First-principles data

When the sodium neptunium chloride Na₃NpCl₆ (R3̄) is calculated with r2SCAN+U, the heat of formation is -2.20 eV per atom. When Fe₂Y₃B₂N₃ (I4/mmm) is calculated with r²SCAN, the heat of formation is -1.26 eV per atom.